Compound, Case, Theory, Remark, Result
"hydroxylated α-cristobalite SiO₂(101) (single silanols, 4.9 OH/nm²)", "band of the bend of OH bonded to Si (mixed with the Si-O stretch of OH bonded to Si; motion of the slab's own bonds; one mode per cell) at the reacting site before the step O-H* + GaMe3 → O-GaMe2* + CH4, 1.6 nm² cell", r2SCAN+rVV10, not checked against measurements, IR intensity per cell from the dynamic dipole normal to the surface 2.2 km/mol
clean monoclinic HfO₂(001) surface, "etch step *HfCl + HCl(g) → *HfCl-Cl + H (on 1 O), where Cl is shared with Hf (HCl splitting its H-Cl bond; once the site has reacted with 1 HCl), 1.06 nm² cell", r2SCAN+rVV10, "the surface is metastable, as it has a lower form", "hafnium-chlorine distance in the transition-state geometry, for the bond that forms 3.12 Å; interatomic Cl-H distance in the activated complex (bond cleaved by the reaction) 1.42 Å; lower bound on ν‡, the imaginary frequency at the saddle point 226 cm⁻¹"